Computed values

Crystal & System & Method & Remark & Result \\
\hline
amorphous InGaZnO4 & O atom (bonded to 3 In at 2.07 to 2.17 Å), defect-free, quenched sample 8 & r2SCAN meta-GGA & such values missed their lab check; a learned potential made the glass & ¹⁷O NMR quadrupolar coupling parameter C_Q 3.07 MHz; quadrupolar asymmetry 0.56 \\
dissociation of adsorbed CH3CCC(CH3)O into CH3CCCCH3* and O* on Al-terminated RuAl(100) & - & harmonic transition-state theory on RPBE//rev-vdW-DF2 & - & log10(k_1/s⁻¹), forward step, T = 200 °C -1.8; log10(k_1/s⁻¹), forward step, T = 300 °C 0.6; log10(k_1/s⁻¹), forward step, T = 400 °C 2.3; log10(k_rev/s⁻¹) at 300 °C, per site at unit coverages -2.1; log10 of the probability of reaction per surface impingement from the gas at 300 °C -2.3 \\